With HSE06, we obtain for HfZnAl2 in I4/mmm a density of states within about 0.2 eV of the Fermi level of 0.512 states/eV per atom and a mean Fermi velocity of 6.103 10⁵ m/s.
Calculations on C2 V2 W1 in R3m, no. 160 with PET-OMat-S (machine-learned potential) yield a bulk modulus of 262 GPa.